First-principles data

With r2SCAN, we obtain for an H atom (neighbours Zn at 1.70 Å (which has 3 O), In at 1.92 Å (5 O); nearest O at 2.62 and 2.91 Å) at an O vacancy holding two H (charge 0; as two H on metals; the missing O was bonded to 2 In and 1 Zn; nearest metals In at 2.0 Å, Zn at 2.1 Å, In at 2.1 Å, Zn at 3.6 Å and Zn at 3.6 Å) in InGaZnO4 (amorphous, low density, 5.53 g/cm³) (remark: such values missed their lab check, which had only other elements; a learned potential made the glass) a ²H quadrupolar coupling constant (C_Q) of 0.068 MHz and an electric field gradient asymmetry parameter of 0.05.